| Crystal | Symmetry | Method | Volume [Å³ per atom] |
|---|---|---|---|
| Cs₄F₃Br | No. 47 | GGA-PBEsol | 32.2 |